First-principles data

PBEsol predicts that the band of the Mo-Cl stretch of Cl bonded to Mo (mixed with the motion of the slab's own bonds; one mode per cell) at the reacting site after the step Si-H* + MoO2Cl2 → Si-MoO2Cl* + HCl on H-passivated Si(110) surface with one H bonded to each top-layer Si (1.3 nm² supercell) (remark: the product may have lower forms) has a mean bond distance of the stretching bonds of 2.254 angstrom.
r²SCAN+rVV10 gives the band of the O-H stretch of hydrogen-bonded OH bonded to Hf and Si (one mode per cell) at the reacting site before the step O-H* + O-HfCl3* → (O)2HfCl2* + HCl (earlier: HfCl4 binds at O-H and loses Cl as HCl) on SiO2 (amorphous, surface OH: 4.1 nm⁻²) (1.5 nm² supercell) (remark: one small patch, and a learned potential made the glass) a mean bond distance of the stretching bonds of 0.981 angstrom, a Cartesian IFC between the bonded atoms in the bond direction of 40.8 eV/Å² and a d(H···O) of 1.99 angstrom.
r²SCAN+rVV10 gives the band of the symmetric N-H stretch of NH2 bonded to Si (one mode per cell) at the reacting site after the step N-H* + MoF6 → N-MoF5* + HF on β-Si3N4(0001) with 6.0 NH2 and 6.0 NH per nm² (1.5 nm² cell) (remark: the product may have lower forms) a mean bond distance of the stretching bonds of 1.012 angstrom and a Cartesian IFC between the bonded atoms in the bond direction of 41.7 eV/Å².
r²SCAN+rVV10 predicts that the band of the symmetric Mo-F stretch of F bonded to Mo (mixed with the bend of OH bonded to two Al; one mode per cell) at the reacting site after the step O-H* + O-MoF5* → (O)2MoF4* + HF (earlier: MoF6 binds at O-H and loses F as HF) on hydroxylated (0001) surface of α-Al2O3 at a bridging OH coverage of 15.3 nm⁻² (1.4 nm² supercell) (remark: the product may have lower forms) has a mean bond distance of the stretching bonds of 1.881 angstrom and a Cartesian IFC between the bonded atoms in the bond direction of 18.7 eV/Å².
HSE06-D3(BJ) predicts that the band of the free N-H stretch of hydrogen-bonded NH2 bonded to Al (one mode per cell) at the reacting site after the step N-H* + HfCl4 → N-HfCl3* + HCl on AlN(10-10) passivated with one NH2 group on every outermost Al and one H atom on every outermost N (0.9 nm² supercell) (remark: the product may have lower forms) has a mean bond distance of the stretching bonds of 1.008 angstrom.
r²SCAN+rVV10 predicts that the band of the symmetric Ge-H stretch of GeH2 bonded to two Ge (2 modes per cell) at the reacting site before the step H* + H* → H2(g) (with both atoms from the first of two neighbouring top atoms that aren't dimerised (GeH-H and GeH-H); each site atom also has an outer H) on hydrogen-terminated Ge(001) 2×1 surface (2.6 nm² supercell) has a mean bond distance of the stretching bonds of 1.540 angstrom and a Cartesian IFC between the bonded atoms in the bond direction of 14.9 eV/Å².